Calculated properties

crystal	symmetry	case	method	remark	result
monoclinic indium(II) selenide	C2/m	isolated sheet, 1 layer	DFT (LDA)	-	cleavage energy 0.34 J/m2
pyrite-type magnesium ditelluride	-	(111)-oriented surface, 12.3 Å film	DFT-PBE	-	mean distance to the nearest neighbour 2.827 Å; distance between the film's outermost nuclei 11.76 Å; shortest distance between two atoms 2.742 Å
B11 TiAu	P4/nmm	-	DFT-PBE	-	density of states within about 0.4 eV of the Fermi level 0.623 states/eV per atom
I1 Sb1 Te2	Pmma	-	DFT (r2SCAN)	-	density of states within about 0.2 eV of the Fermi level 0.284 states/eV per atom
Ag3 Pd1	Pm-3m	(111)-oriented surface, 9.4 Å film	DFT-PBE	-	work function 4.58 eV
iron monosulfide (FeS)	P4/nmm	isolated sheet, 5 layers	r2SCAN+rVV10	doubtful	work function 4.94 eV
B5AlSb6	P3m1	Si substituting for B (site 3 of 5), 1 in 20	DFT-PBEsol	doubtful	density of states within about 0.4 eV of the Fermi level 0.146 states/eV per atom
zinc aluminate spinel	-	-	HSE06@PBE	-	calculated band gap 5.68 eV